Calculated properties

Compound; Functional; Remark; Cahill-Pohl lower limit to the thermal conductivity at 300 K [W m⁻¹ K⁻¹]; High-temperature k_min from the Cahill model [W m⁻¹ K⁻¹]; Longitudinal speed of sound [km/s]; Shear wave velocity [km/s]
a-H21N19Si60 (2.312 g/cm3); r2SCAN+rVV10; a learned potential made the glass; 1.2; 1.5; 7.60; 4.34